Simulation summary

| compound | space group | case | theory | surface energy [J/m2] |
|---|---|---|---|---|
| vanadium molybdenum silicide V<sub>3</sub>Mo<sub>3</sub>Si<sub>2</sub> | No. 155 | (01-12) surface plane | r2SCAN | 2.93 |